formula  case  functional  remark  result
gaseous SiH2I  name: iodosilyl radical  G0W0@ωB97X-D3(BJ)//ωB97X-D3(BJ)  not checked against measurements  BE of occupied level 1 (levels counted from the highest, degeneracies grouped) 8.7 eV; BE of occupied level 2 (levels counted from the highest, degeneracies grouped) 10.1 eV; BE of occupied level 3 (levels counted from the highest, degeneracies grouped) 10.3 eV; BE of occupied level 4 (levels counted from the highest, degeneracies grouped) 10.8 eV; BE of occupied level 5 (levels counted from the highest, degeneracies grouped) 12.0 eV; BE of occupied level 6 (levels counted from the highest, degeneracies grouped) 12.3 eV
gaseous Pt(O2CH)2  name: bis(formato)platinum  G0W0@ωB97X-D3(BJ)//ωB97X-D3(BJ)  not checked against measurements  BE of occupied level 1 (levels counted from the highest, degeneracies grouped) 9.6 eV; BE of occupied level 2 (levels counted from the highest, degeneracies grouped) 9.6 eV; BE of occupied level 3 (levels counted from the highest, degeneracies grouped) 10.0 eV; BE of occupied level 4 (levels counted from the highest, degeneracies grouped) 10.6 eV; BE of occupied level 5 (levels counted from the highest, degeneracies grouped) 12.0 eV; BE of occupied level 6 (levels counted from the highest, degeneracies grouped) 12.2 eV
gaseous GaFCl  name: chlorofluorogallium  G0W0@ωB97X-D3(BJ)//ωB97X-D3(BJ)  not checked against measurements  BE of occupied level 1 (levels counted from the highest, degeneracies grouped) 9.8 eV; BE of occupied level 2 (levels counted from the highest, degeneracies grouped) 12.3 eV; BE of occupied level 3 (levels counted from the highest, degeneracies grouped) 13.6 eV; BE of occupied level 4 (levels counted from the highest, degeneracies grouped) 14.3 eV; BE of occupied level 5 (levels counted from the highest, degeneracies grouped) 14.5 eV; BE of occupied level 6 (levels counted from the highest, degeneracies grouped) 14.7 eV
gaseous Sb(NMe2)2  name: bis(dimethylamido)antimony  G0W0@ωB97X-D3(BJ)//ωB97X-D3(BJ)  not checked against measurements  BE of occupied level 1 (levels counted from the highest, degeneracies grouped) 6.6 eV; BE of occupied level 2 (levels counted from the highest, degeneracies grouped) 7.8 eV; BE of occupied level 3 (levels counted from the highest, degeneracies grouped) 8.2 eV; BE of occupied level 4 (levels counted from the highest, degeneracies grouped) 8.8 eV; BE of occupied level 5 (levels counted from the highest, degeneracies grouped) 9.4 eV; BE of occupied level 6 (levels counted from the highest, degeneracies grouped) 10.2 eV
gaseous BMe(NEtMe)  name: (ethylmethylamido)(methyl)boron  G0W0@ωB97X-D3(BJ)//ωB97X-D3(BJ)  not checked against measurements  BE of occupied level 1 (levels counted from the highest, degeneracies grouped) 7.2 eV; BE of occupied level 2 (levels counted from the highest, degeneracies grouped) 9.6 eV; BE of occupied level 3 (levels counted from the highest, degeneracies grouped) 12.3 eV; BE of occupied level 4 (levels counted from the highest, degeneracies grouped) 12.6 eV; BE of occupied level 5 (levels counted from the highest, degeneracies grouped) 13.4 eV; BE of occupied level 6 (levels counted from the highest, degeneracies grouped) 13.7 eV
gaseous AlCl(OH)  name: chloro(hydroxo)aluminium  G0W0@ωB97X-D3(BJ)//ωB97X-D3(BJ)  not checked against measurements  BE of occupied level 1 (levels counted from the highest, degeneracies grouped) 8.8 eV; BE of occupied level 2 (levels counted from the highest, degeneracies grouped) 12.1 eV; BE of occupied level 3 (levels counted from the highest, degeneracies grouped) 12.1 eV; BE of occupied level 4 (levels counted from the highest, degeneracies grouped) 12.7 eV; BE of occupied level 5 (levels counted from the highest, degeneracies grouped) 13.0 eV; BE of occupied level 6 (levels counted from the highest, degeneracies grouped) 13.4 eV
gaseous nPrCOOH  name: butyric acid  G0W0@ωB97X-D3(BJ)//ωB97X-D3(BJ)  -  BE of occupied level 1 (levels counted from the highest, degeneracies grouped) 10.9 eV; BE of occupied level 2 (levels counted from the highest, degeneracies grouped) 12.1 eV; BE of occupied level 3 (levels counted from the highest, degeneracies grouped) 12.5 eV; BE of occupied level 4 (levels counted from the highest, degeneracies grouped) 12.6 eV; BE of occupied level 5 (levels counted from the highest, degeneracies grouped) 14.1 eV; BE of occupied level 6 (levels counted from the highest, degeneracies grouped) 14.3 eV
gaseous PCl2(NHtBu)  name: (tert-butylamino)dichlorophosphine  G0W0@ωB97X-D3(BJ)//ωB97X-D3(BJ)  -  BE of occupied level 1 (levels counted from the highest, degeneracies grouped) 9.6 eV; BE of occupied level 2 (levels counted from the highest, degeneracies grouped) 10.0 eV; BE of occupied level 3 (levels counted from the highest, degeneracies grouped) 11.1 eV; BE of occupied level 4 (levels counted from the highest, degeneracies grouped) 11.8 eV; BE of occupied level 5 (levels counted from the highest, degeneracies grouped) 11.9 eV; BE of occupied level 6 (levels counted from the highest, degeneracies grouped) 12.4 eV
gaseous Cr(CO)4(PMe3)  name: tetracarbonyl(trimethylphosphine)chromium  G0W0@ωB97X-D3(BJ)//ωB97X-D3(BJ)  not checked against measurements  BE of occupied level 1 (levels counted from the highest, degeneracies grouped) 7.1 eV; BE of occupied level 2 (levels counted from the highest, degeneracies grouped) 7.3 eV; BE of occupied level 3 (levels counted from the highest, degeneracies grouped) 10.1 eV; BE of occupied level 4 (levels counted from the highest, degeneracies grouped) 12.5 eV; BE of occupied level 5 (levels counted from the highest, degeneracies grouped) 13.3 eV; BE of occupied level 6 (levels counted from the highest, degeneracies grouped) 13.3 eV
gaseous WO2(OH)(OtBu)  name: (tert-butoxo)(hydroxo)dioxotungsten  G0W0@ωB97X-D3(BJ)//ωB97X-D3(BJ)  not checked against measurements  BE of occupied level 1 (levels counted from the highest, degeneracies grouped) 11.0 eV; BE of occupied level 2 (levels counted from the highest, degeneracies grouped) 11.4 eV; BE of occupied level 3 (levels counted from the highest, degeneracies grouped) 11.8 eV; BE of occupied level 4 (levels counted from the highest, degeneracies grouped) 12.3 eV; BE of occupied level 5 (levels counted from the highest, degeneracies grouped) 12.7 eV; BE of occupied level 6 (levels counted from the highest, degeneracies grouped) 13.1 eV
gaseous Zn(OtBu)2  name: bis(tert-butoxo)zinc  G0W0@ωB97X-D3(BJ)//ωB97X-D3(BJ)  -  BE of occupied level 1 (levels counted from the highest, degeneracies grouped) 9.7 eV
gaseous ScBr  name: scandium monobromide  G0W0@ωB97X-D3(BJ)//ωB97X-D3(BJ)  not checked against measurements; a ground state's spin is unsure  BE of occupied level 1 (levels counted from the highest, degeneracies grouped) 6.7 eV; BE of occupied level 2 (levels counted from the highest, degeneracies grouped) 7.0 eV; BE of occupied level 3 (levels counted from the highest, degeneracies grouped) 10.2 eV; BE of occupied level 4 (levels counted from the highest, degeneracies grouped) 11.0 eV; BE of occupied level 5 (levels counted from the highest, degeneracies grouped) 22.6 eV; BE of occupied level 6 (levels counted from the highest, degeneracies grouped) 37.6 eV
gaseous SiH3SiH  name: silylsilylene  G0W0@ωB97X-D3(BJ)//ωB97X-D3(BJ)  -  BE of occupied level 1 (levels counted from the highest, degeneracies grouped) 8.9 eV; BE of occupied level 2 (levels counted from the highest, degeneracies grouped) 11.0 eV; BE of occupied level 3 (levels counted from the highest, degeneracies grouped) 12.6 eV; BE of occupied level 4 (levels counted from the highest, degeneracies grouped) 16.0 eV; BE of occupied level 5 (levels counted from the highest, degeneracies grouped) 18.3 eV
gaseous Ru(CO)(NH3)  name: ammine(carbonyl)ruthenium  G0W0@ωB97X-D3(BJ)//ωB97X-D3(BJ)  not checked against measurements  BE of occupied level 1 (levels counted from the highest, degeneracies grouped) 6.4 eV; BE of occupied level 2 (levels counted from the highest, degeneracies grouped) 6.7 eV; BE of occupied level 3 (levels counted from the highest, degeneracies grouped) 7.1 eV; BE of occupied level 4 (levels counted from the highest, degeneracies grouped) 7.3 eV; BE of occupied level 5 (levels counted from the highest, degeneracies grouped) 7.8 eV; BE of occupied level 6 (levels counted from the highest, degeneracies grouped) 8.0 eV
gaseous MoCp(CO)  name: carbonyl(cyclopentadienyl)molybdenum  G0W0@ωB97X-D3(BJ)//ωB97X-D3(BJ)  not checked against measurements; a ground state's spin is unsure  BE of occupied level 1 (levels counted from the highest, degeneracies grouped) 6.5 eV; BE of occupied level 2 (levels counted from the highest, degeneracies grouped) 6.7 eV; BE of occupied level 3 (levels counted from the highest, degeneracies grouped) 7.0 eV; BE of occupied level 4 (levels counted from the highest, degeneracies grouped) 7.2 eV; BE of occupied level 5 (levels counted from the highest, degeneracies grouped) 9.5 eV; BE of occupied level 6 (levels counted from the highest, degeneracies grouped) 9.7 eV
gaseous B(AsH3)  name: (arsine)boron  G0W0@ωB97X-D3(BJ)//ωB97X-D3(BJ)  not checked against measurements  BE of occupied level 1 (levels counted from the highest, degeneracies grouped) 7.0 eV; BE of occupied level 2 (levels counted from the highest, degeneracies grouped) 8.8 eV; BE of occupied level 3 (levels counted from the highest, degeneracies grouped) 9.4 eV; BE of occupied level 4 (levels counted from the highest, degeneracies grouped) 13.5 eV; BE of occupied level 5 (levels counted from the highest, degeneracies grouped) 14.0 eV; BE of occupied level 6 (levels counted from the highest, degeneracies grouped) 14.3 eV
gaseous Fe(NO)2  name: dinitrosyliron  G0W0@ωB97X-D3(BJ)//ωB97X-D3(BJ)  not checked against measurements; spin-contaminated  BE of occupied level 1 (levels counted from the highest, degeneracies grouped) 8.6 eV; BE of occupied level 2 (levels counted from the highest, degeneracies grouped) 8.8 eV; BE of occupied level 3 (levels counted from the highest, degeneracies grouped) 9.7 eV; BE of occupied level 4 (levels counted from the highest, degeneracies grouped) 11.0 eV; BE of occupied level 5 (levels counted from the highest, degeneracies grouped) 11.1 eV; BE of occupied level 6 (levels counted from the highest, degeneracies grouped) 11.8 eV
gaseous Zr(NH2)2(NMe2)2  name: diamidobis(dimethylamido)zirconium  G0W0@ωB97X-D3(BJ)//ωB97X-D3(BJ)  not checked against measurements  BE of occupied level 1 (levels counted from the highest, degeneracies grouped) 8.0 eV; BE of occupied level 2 (levels counted from the highest, degeneracies grouped) 8.3 eV; BE of occupied level 3 (levels counted from the highest, degeneracies grouped) 8.8 eV; BE of occupied level 4 (levels counted from the highest, degeneracies grouped) 9.3 eV; BE of occupied level 5 (levels counted from the highest, degeneracies grouped) 10.9 eV; BE of occupied level 6 (levels counted from the highest, degeneracies grouped) 12.2 eV
gaseous AsH2(NMe2)  name: (dimethylamino)arsine  G0W0@ωB97X-D3(BJ)//ωB97X-D3(BJ)  -  BE of occupied level 1 (levels counted from the highest, degeneracies grouped) 8.8 eV; BE of occupied level 2 (levels counted from the highest, degeneracies grouped) 9.9 eV; BE of occupied level 3 (levels counted from the highest, degeneracies grouped) 12.4 eV; BE of occupied level 4 (levels counted from the highest, degeneracies grouped) 12.9 eV; BE of occupied level 5 (levels counted from the highest, degeneracies grouped) 13.2 eV; BE of occupied level 6 (levels counted from the highest, degeneracies grouped) 14.1 eV
gaseous MoH(CO)5  name: pentacarbonylhydridomolybdenum  G0W0@ωB97X-D3(BJ)//ωB97X-D3(BJ)  not checked against measurements  BE of occupied level 1 (levels counted from the highest, degeneracies grouped) 8.1 eV; BE of occupied level 2 (levels counted from the highest, degeneracies grouped) 8.1 eV; BE of occupied level 3 (levels counted from the highest, degeneracies grouped) 8.5 eV; BE of occupied level 4 (levels counted from the highest, degeneracies grouped) 8.7 eV; BE of occupied level 5 (levels counted from the highest, degeneracies grouped) 10.4 eV; BE of occupied level 6 (levels counted from the highest, degeneracies grouped) 10.7 eV
gaseous Sn(NH2)3  name: triamidotin  G0W0@ωB97X-D3(BJ)//ωB97X-D3(BJ)  not checked against measurements  BE of occupied level 1 (levels counted from the highest, degeneracies grouped) 7.7 eV; BE of occupied level 2 (levels counted from the highest, degeneracies grouped) 9.3 eV; BE of occupied level 3 (levels counted from the highest, degeneracies grouped) 10.0 eV; BE of occupied level 4 (levels counted from the highest, degeneracies grouped) 10.2 eV; BE of occupied level 5 (levels counted from the highest, degeneracies grouped) 10.9 eV; BE of occupied level 6 (levels counted from the highest, degeneracies grouped) 12.6 eV
gaseous Mo(cod)(CO)2  name: dicarbonyl(1,5-cyclooctadiene)molybdenum  G0W0@ωB97X-D3(BJ)//ωB97X-D3(BJ)  not checked against measurements  BE of occupied level 1 (levels counted from the highest, degeneracies grouped) 6.5 eV; BE of occupied level 2 (levels counted from the highest, degeneracies grouped) 7.5 eV; BE of occupied level 3 (levels counted from the highest, degeneracies grouped) 7.7 eV; BE of occupied level 4 (levels counted from the highest, degeneracies grouped) 9.5 eV; BE of occupied level 5 (levels counted from the highest, degeneracies grouped) 9.8 eV; BE of occupied level 6 (levels counted from the highest, degeneracies grouped) 11.4 eV
gaseous PCl2Br  name: bromodichlorophosphine  G0W0@ωB97X-D3(BJ)//ωB97X-D3(BJ)  -  BE of occupied level 1 (levels counted from the highest, degeneracies grouped) 10.3 eV; BE of occupied level 2 (levels counted from the highest, degeneracies grouped) 11.2 eV; BE of occupied level 3 (levels counted from the highest, degeneracies grouped) 12.1 eV; BE of occupied level 4 (levels counted from the highest, degeneracies grouped) 12.8 eV; BE of occupied level 5 (levels counted from the highest, degeneracies grouped) 14.2 eV; BE of occupied level 6 (levels counted from the highest, degeneracies grouped) 14.9 eV
gaseous 2-C4F8  name: (E)-octafluoro-2-butene  G0W0@ωB97X-D3(BJ)//ωB97X-D3(BJ)  -  BE of occupied level 1 (levels counted from the highest, degeneracies grouped) 11.6 eV; BE of occupied level 2 (levels counted from the highest, degeneracies grouped) 14.2 eV; BE of occupied level 3 (levels counted from the highest, degeneracies grouped) 15.7 eV; BE of occupied level 4 (levels counted from the highest, degeneracies grouped) 16.1 eV; BE of occupied level 5 (levels counted from the highest, degeneracies grouped) 16.5 eV; BE of occupied level 6 (levels counted from the highest, degeneracies grouped) 17.3 eV